Computed values

When a Zn atom (bonded to 4 O at 1.90 to 2.07 Å) in low-density a-InGaZnO4 (ρ = 4.75 g/cm³) (sample 8, generated by quenching, no defect introduced) is calculated with r²SCAN with semicore states (remark: such values missed their lab check; a learned potential made the glass), the ⁶⁷Zn quadrupole coupling constant (C_Q) is 22.4 MHz.